{"formula": "Fe2PtO5", "sg": "C2/c, no. 15", "xc": "r²SCAN+U", "E_f [eV atom⁻¹]": -1.33}
{"formula": "Th3As4", "sg": "I-43d", "xc": "r2SCAN", "E_f [eV atom⁻¹]": -1.55}